r²SCAN gives MgPdPt2B (space group P4/mmm) a Pd 4d electron count per atom (filled states) of 9.4, a Pd 4d-band center vs. E_F (occupied states) of -3.41 eV, a Pt 5d electron count per atom (filled states) of 9.0, a Pt 5d-band center vs. E_F (occupied states) of -4.03 eV, a B 2p electron count per atom (filled states) of 2.6 and a B 2p-band center vs. E_F (occupied states) of -5.68 eV.